Simulation summary

HSE06 on r²SCAN geometries run on crystalline AlP (F-43m) containing 6.25 S_P impurities per hundred P sites (1.5×10²¹ cm⁻³), non-SOC calculation, ordered array of neutral impurities, host at its undoped r2SCAN lattice constants (remark: not checked against measurements) finished: Fermi level above the conduction band edge (undoped host with as many electrons in jellium) = 0.548 eV
LAK on r²SCAN geometries run on MgZnO2 (Pmc21) with 3.12% of the O sites occupied by F (1.3×10²¹ cm⁻³), ordered alloy, periodic array of neutral dopants, site beside 2 Mg and 2 Zn, at the undoped r2SCAN lattice, site symmetry m, no spin-orbit coupling (remark: not checked against measurements; another form is close in energy, and other methods may prefer it) finished: Fermi level above the conduction band edge (undoped host with as many electrons in jellium) = 1.086 eV
LAK on r²SCAN geometries run on Te-substituted AlSb (F-43m, 1.56% Te occupancy on the Sb site, 2.7×10²⁰ cm⁻³), periodically repeated neutral impurity, at the pure host's r2SCAN+rVV10 lattice constants, SOC not included (remark: not checked against measurements) finished: Fermi level above the conduction band edge (undoped host with as many electrons in rigid bands) = 0.112 eV, density of states at the Fermi level (undoped host with as many electrons in rigid bands) = 3.7e+21 per eV per cm³
TASK on r²SCAN geometries run on α-phase Ga2O3 (R-3c) where Sn occupies 1.56% of the Ga sites, dopant density 6.5 × 10²⁰ cm⁻³, non-SOC calculation, ordered array of neutral impurities, host at its undoped r2SCAN lattice constants (remark: not checked against measurements) finished: Fermi level above the conduction band edge = 0.798 eV
r²SCAN run on Cl-substituted CdTe (F-43m, 6.25% Cl occupancy on the Te site, 9.0×10²⁰ cm⁻³), periodically repeated neutral impurity, at the pure host's r2SCAN+rVV10 lattice constants, SOC not included (remark: not checked against measurements; the sampled k-points may miss some valleys) finished: Fermi level above the conduction band edge (undoped host with as many electrons in jellium) = 1.143 eV
r²SCAN run on cubic SrTiO3 (Pm-3m) doped with Y on 3.7% of the Sr sites (6.2×10²⁰ cm⁻³), non-SOC calculation, ordered array of neutral impurities, host at its undoped r2SCAN lattice constants (remark: not checked against measurements; forms that distort the whole host were lower) finished: Fermi level above the conduction band edge (undoped host with as many electrons in jellium) = 0.112 eV
r²SCAN run on Zn2SnO4 (P4122) with Sb at 1.5×10²¹ cm⁻³ on 6.25% of Zn sites, periodically repeated neutral dopants, site with 4 O neighbors and point symmetry 2, r2SCAN lattice constants of the pristine host, no SOC (remark: not checked against measurements) finished: Fermi level above the conduction band edge (undoped host with as many electrons in rigid bands) = 1.380 eV, density of states at the Fermi level (undoped host with as many electrons in rigid bands) = 2.2e+21 per eV per cm³
LAK on r²SCAN geometries run on InSb (F-43m) with Si on 3.12% of the In sites (4.5×10²⁰ cm⁻³), periodic array of neutral dopants, at the undoped r2SCAN+rVV10 lattice, no spin-orbit coupling (remark: not checked against measurements; the Fermi level is uncertain; the sampled k-points may miss some valleys) finished: Fermi level above the conduction band edge = 0.935 eV
r²SCAN run on crystalline ZnTe (F-43m) containing 6.25 Al_Zn impurities per hundred Zn sites (1.1×10²¹ cm⁻³), periodically repeated neutral impurity, at the pure host's r2SCAN+rVV10 lattice constants, SOC not included (remark: not checked against measurements; the sampled k-points may miss some valleys) finished: Fermi level above the conduction band edge = 0.649 eV
TASK on r²SCAN geometries run on anatase TiO2 (I41/amd) doped with Cl on 1.56% of the O sites (9.1×10²⁰ cm⁻³), periodic charge-neutral dopants, lattice of the undoped crystal from r2SCAN, site point group m, no spin-orbit coupling (remark: not checked against measurements; another form is close in energy, and other methods may prefer it) finished: Fermi level above the conduction band edge = 0.286 eV
TASK on r²SCAN geometries run on Ge-substituted InSb (F-43m, 6.25% Ge occupancy on the In site, 9.0×10²⁰ cm⁻³), periodically repeated neutral impurity, at the pure host's r2SCAN+rVV10 lattice constants, SOC not included (remark: not checked against measurements) finished: Fermi level above the conduction band edge (undoped host with as many electrons in rigid bands) = 1.122 eV, density of states at the Fermi level (undoped host with as many electrons in rigid bands) = 4.5e+21 per eV per cm³
LAK on r²SCAN geometries run on Te_P-doped InAlP2 (P-4m2) at 6.25% site fraction, 1.4×10²¹ Te/cm³, ordered alloy phase, periodic dopants in the neutral charge state, undoped r2SCAN lattice vectors, spin-orbit effects omitted (remark: not checked against measurements; the sampled k-points may miss some valleys) finished: Fermi level above the conduction band edge (undoped host with as many electrons in jellium) = 0.355 eV
LAK on r²SCAN geometries run on InGaZnO4 (R3m) with Ta on 11.1% of the Ga sites (1.4×10²¹ cm⁻³), crystal with Ga and Zn in separate layers, periodic array of neutral dopants, at the undoped r2SCAN lattice, site symmetry m, no spin-orbit coupling (remark: not checked against measurements; another form is close in energy, and other methods may prefer it) finished: Fermi level above the conduction band edge (undoped host with as many electrons in jellium) = 1.855 eV
TASK on r²SCAN geometries run on S-substituted InSb (F-43m, 1.56% S occupancy on the Sb site, 2.3×10²⁰ cm⁻³), periodically repeated neutral impurity, at the pure host's r2SCAN+rVV10 lattice constants, SOC not included (remark: not checked against measurements) finished: Fermi level above the conduction band edge (undoped host with as many electrons in rigid bands) = 0.899 eV, density of states at the Fermi level (undoped host with as many electrons in rigid bands) = 1.9e+21 per eV per cm³
r²SCAN run on In2O3 (Ia-3) with Cl on 1.04% of the O sites (4.8×10²⁰ cm⁻³), periodic array of neutral dopants, at the undoped r2SCAN lattice, no spin-orbit coupling (remark: not checked against measurements) finished: Fermi level above the conduction band edge = 0.842 eV
HSE06 on r²SCAN geometries run on Si-substituted InSb (F-43m, 6.25% Si occupancy on the In site, 9.0×10²⁰ cm⁻³), periodically repeated neutral impurity, at the pure host's r2SCAN+rVV10 lattice constants, SOC not included (remark: not checked against measurements) finished: Fermi level above the conduction band edge (undoped host with as many electrons in rigid bands) = 1.124 eV, density of states at the Fermi level (undoped host with as many electrons in rigid bands) = 3.9e+21 per eV per cm³